r²SCAN+rVV10 gives the reaction H(g) + CH3* → CH2* + H2(g) (abstraction by a radical) at a surface Si atom on 4H-SiC(0001) with H on all other sites (H bonded to a neighbouring Si, A = 0.98 nm² per cell) a H-H distance at the transition state (a bond that the reaction forms) of 0.90 Å, a C-H distance at the transition state (a bond that the reaction breaks) of 1.39 Å and a lower bound on the transition state's imaginary frequency of 1099 cm-1.